Calculations on an O atom (bonded to 3 In and 1 Ga; 2.70 Å from the defect) at an O vacancy (charge +2; the missing O was bonded to 1 In, 1 Ga and 2 Zn; nearest metals Zn at 2.1 Å, In at 2.2 Å, Zn at 2.3 Å, Ga at 2.6 Å and Ga at 3.6 Å) in a-InGaZnO4 obtained at a quenching rate of 3 K ps⁻¹ with HSE06 on r²SCAN geometries (remark: such values missed their lab check; a learned potential made the glass; includes a lasting rearrangement of the glass) yield a quadrupole coupling C_Q of ¹⁷O of -3.67 MHz.